Calculated properties

Q: What does PBEsol+SOC give for VMnIr2 in P4/mmm (remark: doubtful)?
A: The DOS within ~0.2 eV of EF is 0.809 states/eV per atom, the maximum atom-resolved spin moment is 2.067 Bohr magnetons and the maximum absolute local orbital moment is 0.045 Bohr magnetons.

Q: What does HSE06+D3(BJ) give for trigonal WMo2VSe8 (tungsten molybdenum vanadium selenide) in P3m1, #156?
A: The total magnetic moment per atom is 0.08 μB per atom.